Calculations on CrCu2ScN (P4/mmm) with DFT (r2SCAN) (remark: doubtful) yield a Debye temperature from elastic wave velocities of 365.1 K.
Calculations on Fe6Co3Ni (Amm2) with PET-OMat-S (machine-learned potential) yield a Debye temperature from elastic wave velocities of 422.2 K.
Calculations on InBPAs (#156) with DFT (r2SCAN) yield a Debye temperature from elastic wave velocities of 395.7 K.
With hybrid DFT (HSE06), we obtain for K3F2Br (#71) a Debye temperature from elastic wave velocities of 228.8 K.
Calculations on V2CdO6 (#38) with DFT-PBEsol yield a Debye temperature from elastic wave velocities of 236.6 K.
With DFT-PBEsol, we obtain for PtZr2Ti (#40) a Debye temperature from elastic wave velocities of 286.8 K.
Calculations on AlAgGeS4 (#82) with DFT-PBEsol yield a Debye temperature from elastic wave velocities of 270.3 K.
With HISS, we obtain for Mg5HgS4Te2 (#146) a Debye temperature from elastic wave velocities of 246.6 K.
Calculations on Ru7Mo (#35) with DFT-PBEsol yield a Debye temperature from elastic wave velocities of 562.2 K.
With PET-MAD-S 1.6 (machine-learned potential), we obtain for Ag3CuCs4Po4 (#121) a Debye temperature from elastic wave velocities of 115.2 K.
With DFT-PBEsol, we obtain for CuPd2Sc (#123) a Debye temperature from elastic wave velocities of 362.1 K.
Calculations on ScYAsTe (#160) with DFT-PBEsol yield a Debye temperature from elastic wave velocities of 332.9 K.
Calculations on AlIn5N5As (#156) with DFT-PBEsol yield a Debye temperature from elastic wave velocities of 304.7 K.
With EAM (force field), we obtain for Al3Cu6Mo2Ta (#65) (remark: doubtful: it relaxed to a cell whose proportions differ from the given one's by over 8%) a Debye temperature from elastic wave velocities of 291.2 K.
Calculations on AlNiCrTi (#216) with DFT-PBEsol yield a Debye temperature from elastic wave velocities of 433.8 K.
Calculations on BeZn5S4Te2 (P3m1) with DFT-PBEsol yield a Debye temperature from elastic wave velocities of 319.4 K.
Calculations on NiS (#225) with PET-OMAD-S (machine-learned potential) yield a Debye temperature from elastic wave velocities of 389.7 K. In experiments on NiS (phase not stated), the Debye temperature is 287 K (calorimetric, from heat capacity near 40 K, apparently counted per formula unit rather than per atom).
With DFT-PBEsol, we obtain for Y4PSb3 (#65) a Debye temperature from elastic wave velocities of 294.2 K.
Calculations on PbGeCl2I2 (P-1) with rVV10 yield a Debye temperature from elastic wave velocities of 99.72 K.
With DFT-PBEsol, we obtain for Al2CaC2 (#164) a Debye temperature from elastic wave velocities of 848.6 K.
Calculations on Zn4Se3Te (#8) with DFT-PBEsol yield a Debye temperature from elastic wave velocities of 254.9 K.
Calculations on ZnCd2HgS3Se (Pm) with HSE12s yield a Debye temperature from elastic wave velocities of 221.6 K.
Calculations on Ba2Sr2AsSbI2 (P2/m) with DFT-PBEsol yield a Debye temperature from elastic wave velocities of 170.4 K.
Calculations on PdLaSi (#187) with DFT-PBEsol yield a Debye temperature from elastic wave velocities of 222.6 K.